Calculated properties

Crystal  Symmetry  System  Method  Remark  Result
Be1 Cd1 Se2  P-4m2, no. 115  ε<sub>biax</sub> = -0.5% in the (001) plane  PET-MAD-S 1.6+D3(BJ) (machine-learned potential)  -  energy relative to the unstrained cell 0.271 meV/atom; mean in-plane stress, positive in tension -0.400 GPa
Al1 Nb1 O4  Cmmm, no. 65  ε<sub>biax</sub> = +1% in the (100) plane  TM  -  energy relative to the unstrained cell 3.495 meV/atom; mean in-plane stress, positive in tension 5.764 GPa
Bi1 Mg1 Rb1  P4/nmm, no. 129  ε<sub>biax</sub> = -1.5% in the (110) plane  TPSS  -  energy relative to the unstrained cell 2.105 meV/atom; mean in-plane stress, positive in tension -0.626 GPa
Hf1 Pt1 S4  P-3m1, no. 164  +2% (0001) biaxial strain, out-of-plane dimension fixed  SevenNet-0+D3(BJ) (machine-learned potential)  -  energy relative to the unstrained cell 8.053 meV/atom; mean in-plane stress, positive in tension 3.260 GPa
PbSiO3  Pm-3m  -1.5% biaxial strain in the (001) plane  BLYP  -  energy relative to the unstrained cell 3.055 meV/atom; mean in-plane stress, positive in tension -3.046 GPa
Al3NAs2  I-4m2  +1.5% uniaxial strain along [110], other dimensions held  AM05  -  energy relative to the unstrained cell 2.024 meV/atom; uniaxial stress, positive in tension 2.471 GPa
Cd2 S3 Se1 Zn2  Cmm2, no. 35  under uniaxial strain of +3.6% in the [010] direction, other dimensions fixed  WC  -  energy relative to the unstrained cell 8.965 meV/atom; uniaxial stress, positive in tension 3.535 GPa
1T-SnSe<sub>2</sub>  -  under uniaxial strain of +2% in the [0001] direction, other dimensions fixed  r2SCAN+D3(BJ)  -  energy relative to the unstrained cell 0.733 meV/atom; uniaxial stress, positive in tension 0.489 GPa
geikielite (MgTiO3)  R-3  -1.2% uniaxial strain along [1-100]  rigid-ion Morse (force field)  -  energy relative to the unstrained cell 1.247 meV/atom; uniaxial stress, positive in tension -3.162 GPa
Ge9 Si7  P3m1, no. 156  uniaxially strained by +2.4% along [0001]  r2SCAN+SOC  -  energy relative to the unstrained cell 7.240 meV/atom; uniaxial stress, positive in tension 4.424 GPa
Ba3 O8 Sb2  R-3m, no. 166  ε<sub>biax</sub> = +2.4% in the (0001) plane  r2SCAN+rVV10  -  energy relative to the unstrained cell 6.480 meV/atom; mean in-plane stress, positive in tension 2.410 GPa
Ag1 Cl4 Li3  R3m, no. 160  ε<sub>biax</sub> = +1% in the (0001) plane  SevenNet-l3i5 (machine-learned potential)  -  energy relative to the unstrained cell 0.485 meV/atom; mean in-plane stress, positive in tension 0.342 GPa
NbPt  Amm2  -0.5% uniaxial strain along [001]  PET-MAD-S 1.6 (machine-learned potential)  -  energy relative to the unstrained cell 0.230 meV/atom; uniaxial stress, positive in tension -0.827 GPa
Rh2O3(II)-type In<sub>2</sub>O<sub>3</sub>  -  under uniaxial strain of +1.5% in the [010] direction, other dimensions fixed  CHGNet 0.3.0 (machine-learned potential)  -  energy relative to the unstrained cell 1.860 meV/atom; uniaxial stress, positive in tension 3.207 GPa
wolframite-type NiMoO4  P2/c  -3% biaxial strain in the (001) plane, other dimensions held  MACE-MPA-0+D3(BJ) (machine-learned potential)  not the ground state  energy relative to the unstrained cell 25.28 meV/atom; mean in-plane stress, positive in tension -13.65 GPa
Ga4 P1 Sb3  P-43m, no. 215  uniaxially strained by -3% along [111]  DFT (r2SCAN)  -  energy relative to the unstrained cell 8.602 meV/atom; uniaxial stress, positive in tension -3.450 GPa
Br1 S2 Sb2 Sc1 Se2  C2/m, no. 12  uniaxially strained by -1% along [010]  SevenNet-0+D3(BJ) (machine-learned potential)  -  energy relative to the unstrained cell 0.434 meV/atom; uniaxial stress, positive in tension -0.582 GPa
Te1 Zn1  -  +0.75% [110]/[001] shear strain  PET-OMAD-S (machine-learned potential)  -  energy relative to the unstrained cell 0.142 meV/atom; shear stress 0.228 GPa
Cr1 Nb3 V2  Cmmm, no. 65  +3.6% (001) biaxial strain, out-of-plane dimension fixed  PET-MAD-S 1.6 (machine-learned potential)  -  energy relative to the unstrained cell 39.86 meV/atom; mean in-plane stress, positive in tension 10.96 GPa
alpha′-Ag<sub>3</sub>In  Pm-3m, no. 221  under uniaxial strain of +1% in the [111] direction, other dimensions fixed  BEEF-vdW  doubtful: the k-mesh, or the interpolation on it, may be too coarse  energy relative to the unstrained cell 0.349 meV/atom; uniaxial stress, positive in tension 0.717 GPa
As1 Mo1  P-6m2, no. 187  uniaxially strained by -2% along [0001]  SevenNet-0 (machine-learned potential)  -  energy relative to the unstrained cell 3.464 meV/atom; uniaxial stress, positive in tension -3.470 GPa
cubic antiperovskite Sr<sub>3</sub>PbO  -  ε<sub>biax</sub> = +1% in the (110) plane  DFT (PBEsol)  -  energy relative to the unstrained cell 1.714 meV/atom; mean in-plane stress, positive in tension 1.031 GPa
As4 Cd1 Hg1 Sr4  Cm, no. 8  ε<sub>biax</sub> = +0.5% in the (001) plane  DFT (r2SCAN)  -  energy relative to the unstrained cell 0.393 meV/atom; mean in-plane stress, positive in tension 0.434 GPa
N1 P3 Pt2  P2<sub>1</sub>, no. 4  under uniaxial strain of -4.5% in the [010] direction, other dimensions fixed  MACE-MPA-0 (machine-learned potential)  -  energy relative to the unstrained cell 24.84 meV/atom; uniaxial stress, positive in tension -12.93 GPa
rock-salt CaO  Fm-3m  -3% biaxial strain in the (111) plane, other dimensions held  MS0  -  energy relative to the unstrained cell 25.10 meV/atom; mean in-plane stress, positive in tension -9.750 GPa
Hg3 Se1 Te2  I-4m2, no. 119  uniaxially strained by -2.25% along [100]  DFT (PBEsol)  -  energy relative to the unstrained cell 2.031 meV/atom; uniaxial stress, positive in tension -0.909 GPa
Cd4 S3 Se1 Te2 Zn2  C2, no. 5  ε<sub>biax</sub> = -3% in the (001) plane  DFT (PBEsol)  -  energy relative to the unstrained cell 8.711 meV/atom; mean in-plane stress, positive in tension -1.827 GPa
Hf1 O4 Zn2  C2/m, no. 12  ε<sub>biax</sub> = +0.5% in the (010) plane  r2SCAN+D3(BJ)-ATM  -  energy relative to the unstrained cell 0.438 meV/atom; mean in-plane stress, positive in tension 1.092 GPa
1T-HfS<sub>2</sub>  -  +1.2% [1-100]/[11-20] shear strain  r2SCAN+D3(BJ)  -  energy relative to the unstrained cell 0.631 meV/atom; shear stress 0.757 GPa
Cu2 Hf1 Mg1 Te4  I-42m, no. 121  -3% (001) biaxial strain, out-of-plane dimension fixed  PET-OMAD-S (machine-learned potential)  -  energy relative to the unstrained cell 18.29 meV/atom; mean in-plane stress, positive in tension -3.570 GPa
O2 Se1  P4<sub>2</sub>/mbc, no. 135  +2.25% [110]/[001] shear strain  SevenNet-0+D3(BJ) (machine-learned potential)  -  energy relative to the unstrained cell -0.528 meV/atom; shear stress 0.076 GPa
Ba1 Ca2 O1 P2 Sr1  I4mm, no. 107  uniaxially strained by -1% along [001]  DFT (LDA)  -  energy relative to the unstrained cell 0.787 meV/atom; uniaxial stress, positive in tension -1.019 GPa